Task: estimate the r2SCAN result for a Fe dopant on a Ti site (Fe_Ti) in alpha-O₃Ti₂ (1 of 16 replaced).
Answer: substitution energy 3.20 eV

Task: estimate the HSE06 result for Cu₃HfTi (P4/nmm).
Answer: D(E) averaged from about 0.2 eV below to about 0.2 eV above EF 0.385 states/eV per atom